{"formula": "monoclinic Cd₃Zn₅S₅Se₃", "sg": "Pm, monoclinic", "case": "P-for-Se substitution (P_Se) (next to 3 Cd and 1 Zn), 1 in 6", "xc": "r2SCAN+rVV10", "substitutional energy [eV]": 1.97}
{"formula": "TiV3C2P2", "sg": "P3m1", "case": "S substituting for P (next to 3 Ti and 3 V), 1 in 8", "xc": "HSE06", "substitutional energy [eV]": -0.26}
{"formula": "In2PSb", "sg": "P1", "case": "S substituting for Sb (site 2 of 2), 1 in 9", "xc": "PET-OMAD-S (machine-learned potential)", "substitutional energy [eV]": -0.77}
{"formula": "monoclinic NbMo₃S₇Se", "sg": "Pm, monoclinic", "case": "Cr-for-Mo substitution (Cr_Mo) (next to 6 S), 1 in 6", "xc": "r²SCAN", "remark": "doubtful: it includes the strain energy of another functional's geometry", "substitutional energy [eV]": 0.90}
{"formula": "NbMo2ReS8", "sg": "Pmm2", "case": "N substituting for S (next to 1 Mo and 2 Nb), 1 in 16", "xc": "rVV10", "substitutional energy [eV]": 1.44}
{"formula": "tetragonal TiSn₂O₆", "sg": "P4₂/mnm, tetragonal", "case": "N-for-O substitution (N_O) (site 2 of 2), 1 in 24", "xc": "PBEsol", "substitutional energy [eV]": 4.72}
{"formula": "Ga4Al2AsSb5", "sg": "P1", "case": "Sn substituting for Ga (next to 4 Sb), 1 in 12", "xc": "PBEsol", "remark": "doubtful", "substitutional energy [eV]": 0.85}
{"formula": "W3MoS5Te3", "sg": "P3m1", "case": "Sc substituting for W (site 1 of 3), 1 in 9", "xc": "optB88-vdW", "remark": "doubtful: it includes the strain energy of another functional's geometry", "substitutional energy [eV]": -1.41}
{"formula": "monoclinic Hf₂TiGeO₈", "sg": "P2/m, monoclinic", "case": "La-for-Hf substitution (La_Hf), 1 in 4", "xc": "LDA", "remark": "doubtful: it includes the strain energy of another functional's geometry", "substitutional energy [eV]": 3.95}
{"formula": "La3CoBi", "sg": "R-3m", "case": "Si substituting for Bi, 1 in 7", "xc": "HSE06", "remark": "doubtful: it includes the strain energy of another functional's geometry", "substitutional energy [eV]": 1.53}
{"formula": "monoclinic calcium tungstate (CaWO₄)", "sg": "C2/c, monoclinic", "case": "Nb-for-W substitution (Nb_W), 1 in 4", "xc": "r²SCAN", "remark": "doubtful", "substitutional energy [eV]": 0.82}
{"formula": "rhombohedral Ca₂Ir₃O₈", "sg": "R3̄m, rhombohedral", "case": "Ag-for-Ca substitution (Ag_Ca), 1 in 4", "xc": "SG4", "substitutional energy [eV]": 6.43}
{"formula": "monoclinic LaZr₂CrN₄", "sg": "P2₁/m, monoclinic", "case": "O-for-N substitution (O_N) (next to 1 Cr), 1 in 16", "xc": "HSE06", "substitutional energy [eV]": -1.97}
{"formula": "monoclinic In₃GaAl₂Sb₆", "sg": "P2, monoclinic", "case": "Tl-for-Al substitution (Tl_Al), 1 in 4", "xc": "MACE-MPA-0 (machine-learned potential)", "substitutional energy [eV]": 0.59}
{"formula": "tetragonal ZrNi₂Si₂", "sg": "I4/mmm, tetragonal", "case": "Co-for-Ni substitution (Co_Ni), 1 in 10", "xc": "LDA", "remark": "doubtful: it includes the strain energy of another functional's geometry", "substitutional energy [eV]": 0.24}
{"formula": "cubic ordered TaW₀.₅Mo₀.₅", "sg": "Fm3̄m, cubic", "case": "Mn-for-Mo substitution (Mn_Mo), 1 in 8", "xc": "optB88-vdW", "remark": "doubtful: it includes the strain energy of another functional's geometry", "substitutional energy [eV]": 0.12}